| compound | functional | remark | static relative permittivity ε_r |
|---|---|---|---|
| Ge-Te-Se glass (32 at.% Te and 29 at.% Se, balance Ge) | r2SCAN | a learned potential made the glass | 16.343 |
| amorphous Al54Si28Ti18 oxide | r2SCAN | a learned potential made the glass | 8.745 |
| amorphous Zr85Ti9Al6 oxide | r2SCAN | a learned potential made the glass | 23.772 |
| zirconium lanthanum tantalum oxide glass (La/(Zr+La+Ta) = 0.21, Ta/(Zr+La+Ta) = 0.19) | r2SCAN | a learned potential made the glass | 21.914 |
| amorphous Zr55Hf26Si19 oxide | r2SCAN | a learned potential made the glass | 16.862 |
| SiN₀.₇₈₆ glass (density 2.440 g/cm³) | r2SCAN | a learned potential made the glass | 10.397 |
| AlZrSiON glass (24.8 at.% Al, 13.7 at.% Zr, 2.9 at.% Si, 35.2 at.% O and 23.4 at.% N) | r2SCAN | a learned potential made the glass | 14.551 |
| aluminum silicon boron oxide glass (Si/(Al+Si+B) = 0.33, B/(Al+Si+B) = 0.1) | r2SCAN | a learned potential made the glass | 5.903 |